r2SCAN gives Y2CoRh (P4/mmm) an average QTAIM atomic volume of Y of 15.2 Å3, an average QTAIM atomic volume of Co of 22.1 Å3 and an average QTAIM atomic volume of Rh of 26.6 Å3.
r2SCAN gives Hf2TaAl (P4/mmm) an average QTAIM atomic volume of Hf of 17.1 Å3, an average QTAIM atomic volume of Ta of 23.0 Å3 and an average QTAIM atomic volume of Al of 20.7 Å3.
r2SCAN gives Hf2MnZn (P4/mmm) an average QTAIM atomic volume of Hf of 16.6 Å3, an average QTAIM atomic volume of Mn of 19.2 Å3 and an average QTAIM atomic volume of Zn of 18.8 Å3.
r2SCAN+rVV10 gives C10H14N2O3 (P-1) an average QTAIM atomic volume of C of 9.2 Å3, an average QTAIM atomic volume of H of 5.6 Å3, an average QTAIM atomic volume of O of 16.2 Å3 and an average QTAIM atomic volume of N of 9.0 Å3.
r2SCAN+rVV10 gives K2LaUS4 (P2/m) an average QTAIM atomic volume of K of 21.2 Å3, an average QTAIM atomic volume of La of 21.4 Å3, an average QTAIM atomic volume of U of 21.9 Å3 and an average QTAIM atomic volume of S of 34.3 Å3.
r2SCAN gives γ-TiCu (P4/nmm) an average QTAIM atomic volume of Ti of 12.5 Å3 and an average QTAIM atomic volume of Cu of 15.2 Å3.
r2SCAN gives Zr5MnSb2 (I4/mcm) an average QTAIM atomic volume of Zr of 17.9 Å3, an average QTAIM atomic volume of Mn of 21.6 Å3 and an average QTAIM atomic volume of Sb of 30.6 Å3.
r2SCAN predicts that Ti6PdSn2 (P-62m) has an average QTAIM atomic volume of Ti of 13.4 Å3, an average QTAIM atomic volume of Pd of 25.8 Å3 and an average QTAIM atomic volume of Sn of 29.0 Å3.